Simulation summary

ScSI [No. 59] was studied in HSE06, where its calculated energy band gap equals 2.64 eV.
GaAlTe2 [No. 160] (temperature: 600, bands: hse06, carriers: holes, doping: 19) was studied in strained cells' stresses (r²SCAN+rVV10), where its longitudinal elastic constant c_l (input to AMSET) equals 48 GPa.
The (120) surface of Sc2In8O11 [I4/m] was studied in r²SCAN, where its surface energy equals 0.78 J/m^2.
HgCdS2 [No. 122] (temperature: 300, grain: 50, mass of: Hg, mass: 112.4) was studied in Boltzmann equation in PET-MAD, on a structure that the potential relaxed and DFT didn't, with Hg's mass set to 112.4, where its mean LTC at 300 K and 50 nm grain size from BTE calculations with a machine-learned force field after changing the mass of one element equals 0.76 W/m-K.
La3CoO [No. 62] was studied in r²SCAN, where its incompressibility equals 65 GPa.
Within r²SCANh, Li2Zn3GeP4 [No. 111] is found to have a volume of 17.3 A^3/atom.
Within r²SCAN+rVV10, LaBiO2Te [Cmcm] is found to have a calculated density of 8.02 g/cm^3 and an atomisation energy per atom of 5.17 eV per atom.
Ta5Se8 [No. 194] (gap: HSE06, wavelength: 193, period: 100, width: 30, height: 150) was studied in Meep, on r²SCAN+rVV10, where its extinction ratio of the wire grid at 193 nm equals 27.1 dB and its WGP transmittance at 193 nm equals 29 %.